DFT results

formula, case, method, remark, result
the reaction Rh(hfac)(CO)2* → Rh(hfac)(CO)* + CO* on Rh(111) precovered with 23.5 B per nm², "1.57 nm² cell, hfac: hexafluoroacetylacetonate", harmonic transition-state theory on RPBE//rev-vdW-DF2, "the surface itself rearranges; the layer has a lower arrangement that the search missed; the barrier may be too high, as the path starts above the reactants' lowest state; the search may have missed a lower arrangement of the layer; may be too fast, as any rise to the separated fragments isn't counted", log₁₀ of the forward rate constant kf (s⁻¹) at 200 °C 3.5; log₁₀ of the forward rate constant kf (s⁻¹) at 300 °C 5.0; log₁₀ of the forward rate constant kf (s⁻¹) at 400 °C 6.1
CH3CH2OH* → CH3CH2O* + H* on Ru(0001) precovered with 9.8 O/nm², 1.02 nm² cell, harmonic transition-state theory on rev-vdW-DF2, this method missed its lab check on clean surfaces' barriers, "log₁₀ of the forward rate constant kf (s⁻¹) at 200 °C 2.5; log₁₀ of the forward rate constant kf (s⁻¹) at 300 °C 4.4; log₁₀ of the forward rate constant kf (s⁻¹) at 400 °C 5.7; log10 of the site-normalized backward rate constant in s⁻¹ at unit coverages, 300 °C 7.0"
the reaction CH3CH(CH3)NCHCH* → CH3CH(CH3)N* + C2H2* on Al-terminated Ni2Al3(10-11), -, harmonic transition-state theory on rev-vdW-DF2, this method missed its lab check on barriers, "log₁₀ of the forward rate constant kf (s⁻¹) at 200 °C 0.1; log₁₀ of the forward rate constant kf (s⁻¹) at 300 °C 2.4; log₁₀ of the forward rate constant kf (s⁻¹) at 400 °C 3.9; log10 of the site-normalized backward rate constant in s⁻¹ at unit coverages, 300 °C -3.1"
reaction Ni(CO)* → Ni* + CO* on Ni-terminated δ-Ni2Si(100) (axes b < a < c) precovered with 5.7 CO per nm², 1.05 nm² cell, harmonic transition-state theory on optB88-vdW//rev-vdW-DF2, "the same calculation in rev-vdW-DF2 missed its lab check on clean surfaces' barriers; the surface itself rearranges; no saddle, and the path may rise further; may be too fast, as any rise to the separated fragments isn't counted", log₁₀ of the forward rate constant kf (s⁻¹) at 200 °C 3.3; log₁₀ of the forward rate constant kf (s⁻¹) at 300 °C 4.8; log₁₀ of the forward rate constant kf (s⁻¹) at 400 °C 5.9
AlI3* → AlI2* + I* on Al/Rh-terminated RhAl(110) with 4.9 I per nm² already adsorbed, 1.01 nm² cell, harmonic transition-state theory on RPBE//rev-vdW-DF2, "an adsorbed state may be short-lived; the barrier may be too high, as the path starts above the reactants' lowest state; no saddle, and the path may rise further; may be too fast, as any rise to the separated fragments isn't counted; the reactant is unbound in this method, so this means little", log₁₀ of the forward rate constant kf (s⁻¹) at 200 °C 7.5; log₁₀ of the forward rate constant kf (s⁻¹) at 300 °C 8.4; log₁₀ of the forward rate constant kf (s⁻¹) at 400 °C 9.0
CH2CNH* → CHCNH* + H* on Pt(111), -, harmonic transition-state theory on rev-vdW-DF2, this method missed its lab check on barriers, "log₁₀ of the forward rate constant kf (s⁻¹) at 200 °C 6.7; log₁₀ of the forward rate constant kf (s⁻¹) at 300 °C 7.9; log₁₀ of the forward rate constant kf (s⁻¹) at 400 °C 8.8; log10 of the site-normalized backward rate constant in s⁻¹ at unit coverages, 300 °C 6.2; log10 of the reaction probability per gas-surface collision at 300 °C 0.0"
reaction Hf(N(CH3)2)3(NH3)* → Hf(N(CH3)2)2(NH3)* + N(CH3)2* on Hf/N-terminated HfN(100), -, harmonic transition-state theory on optB88-vdW//rev-vdW-DF2, the same calculation in rev-vdW-DF2 missed its lab check on barriers, "log₁₀ of the forward rate constant kf (s⁻¹) at 200 °C 7.9; log₁₀ of the forward rate constant kf (s⁻¹) at 300 °C 9.0; log₁₀ of the forward rate constant kf (s⁻¹) at 400 °C 9.8; log10 of the site-normalized backward rate constant in s⁻¹ at unit coverages, 300 °C 2.7"
the reaction Ta(NH3)Cp(CO)2* → TaCp(CO)2* + NH3* on N-terminated ε-TaN(10-11), -, harmonic transition-state theory on RPBE//rev-vdW-DF2, a bond is so stretched that an adsorbate may be little more than its pieces; a pose with a barely broken bond is lower; further bonds break past the saddle, log₁₀ of the forward rate constant kf (s⁻¹) at 200 °C 8.8; log₁₀ of the forward rate constant kf (s⁻¹) at 300 °C 9.6; log₁₀ of the forward rate constant kf (s⁻¹) at 400 °C 10.2